Computed values

SevenNet-0+D3(BJ) (machine-learned potential) predicts that InGaS2 in P6_3mc, #186 has a formation energy of -0.64 eV per atom.
DFT (PBEsol) predicts that a Hf_Zr center in D019 ZrNi3 in P6_3/mmc, #194 (16.7% Hf doping) has a density of states within about 0.4 eV of the Fermi level of 0.346 states/eV per atom.